Computed values

rutile SnO<sub>2</sub>, hydrogen–zinc defect pair (H<sub>i</sub>–Zn<sub>Sn</sub>), charge 0, spin 1/2, about C1 symmetry, nucleus: Sn with 6 O at 1.99 to 2.16 Å, 2.16 Å from the atom with the most spin by HSE06 (remark: the isotropic part lacks core polarization) => isotropic ¹¹⁹Sn hyperfine coupling a 128 MHz, axial ¹¹⁹Sn hyperfine coupling b (A∥ = a + 2b) 6.47 MHz